{"formula": "reaction Ru(CH3)Cp(CO)2* → Ru(CH3)(CO)2* + (Cp)* on Ru(0001) precovered with 10.1 H per nm²", "case": "surface cell area 1.59 nm²", "xc": "rev-vdW-DF2", "remark": "this method missed its lab check on clean surfaces' barriers; the search may have missed a lower arrangement of the layer; DFT didn't follow the whole path; the clean surface's value is doubtful; it binds differently on the clean surface", "ΔETS relative to the clean surface (gas-phase reference for both) [eV]": 0.35}
{"formula": "a Si dangling bond (backed by two O and one Si) near the interface of SiO2 on Si(110)", "case": "1.4 Å into the amorphous SiO2 from interface 1, total charge 0, reaction: Si-F + H2O → Si-OH + HF", "xc": "HISS", "remark": "one path at one site in one model; a route with other bond changes is lower; not checked against measurements", "barrier for the forward reaction [eV]": 1.96}
{"formula": "interstitial Fe in amorphous Si₃N₄", "case": "lowest-energy site per supercell, averaged over supercells", "xc": "r²SCAN", "remark": "not checked against measurements; a learned potential made the glass; the guest binds to a flaw of the glass in some cells; charge or spin leaves the guest in some cells; an electronic state is unsure", "ε(0/+) − Ev [eV]": 1.51, "ε(-/0) − Ev [eV]": 2.19}
{"formula": "surface of dried amorphous SiO₂, with exposed Si atoms under strain and 1.4 free OH per square nanometre", "case": "Si atom (bonded to 3 O and C) of intact adsorbed (3-aminopropyl)triethoxysilane, adsorbate coverage of 0.69 per nm²", "xc": "PBEsol ΔSCF on r2SCAN+rVV10 geometries", "remark": "not checked against measurements; one small patch, and a learned potential made the glass; the surface is metastable, as it has a lower form", "core-level Si 2p3/2 binding-energy shift (relative to Si bonded to 3 O and C in gaseous APTES) [eV]": 0.89}
{"formula": "ordered Hf₀.₅Zr₀.₅O₂", "sg": "Pc, monoclinic", "case": "F-Y pair (F_O–Y_Hf), polar orthorhombic phase, Hf and Zr in alternate (001) planes, charge -1, spin 1/2, on the O site with 1 Hf and 2 Zr at a mean 2.11 Å, about C1 symmetry, nucleus: Zr with 7 O at 2.07 to 2.21 Å, 3.31 Å from the atom with the most spin", "xc": "r2SCAN on HSE06 geometries", "remark": "not checked against measurements; this charge is never the stable one", "e²qQ/h (⁹¹Zr) [MHz]": 12.5}
{"formula": "C", "sg": "Fd3̄m, cubic", "case": "substitutional Ir, net spin moment: 1 μB for charge 0, 0 μB for charge -1", "xc": "HISS", "remark": "such barriers missed their lab check, and real ones can be far lower", "electron capture barrier from Marcus theory (initial charge state 0) [eV]": 1.01}
{"formula": "Zn-on-Al substitutional defect near the amorphous Al₂O₃/amorphous InGaZn₄O₇ heterointerface", "case": "1.9 Å into the amorphous Al2O3 from interface 2, at a site bonded to 5 O, Fermi level at the VBM of amorphous InGaZn4O7, against hcp Zn and fcc Al", "xc": "HISS", "remark": "one site in one model; a hybrid's energy for a metal is a doubtful reference; not checked against measurements", "defect formation energy in charge state +1 [eV]": 4.69}
{"formula": "SiClI₃ adsorbed on the (110) facet of tetragonal-phase MoSi₂ terminated by molybdenum and silicon", "xc": "detailed balance with unit sticking on RPBE//rev-vdW-DF2", "remark": "the same calculation in rev-vdW-DF2 missed its lab check on binding energies", "log10 of the desorption rate constant in s⁻¹ at 200 °C": 2.8, "log10 of the desorption rate constant in s⁻¹ at 300 °C": 5.3, "log10 of the desorption rate constant in s⁻¹ at 400 °C": 7.0}